DFT results

We ran PBEsol on trigonal Mg2CdZnTe4 (magnesium cadmium zinc telluride) [#156] and found that its direction-averaged hole mass mh (harmonic mean) is 0.304 m_e, its arithmetic mean of the Voigt and Reuss shear moduli is 13.52 GPa, its Hill Young's modulus EH is 36.45 GPa, its elastic tensor component C11 is 59.04 GPa and its elastic tensor component C12 is 32.10 GPa.